We ran r²SCAN on Ta segregated at the Σ9 (221)[1-10] symmetric tilt grain boundary in fcc Ir (preferred segregation site, areal solute density 1/0.89 nm⁻²) and found that its shortest Ta-Ir distance from the solute is 2.65 Å, its Bader charge of the Ta solute is 1.79 e and its Voronoi volume of the Ta solute is 14.3 Å³.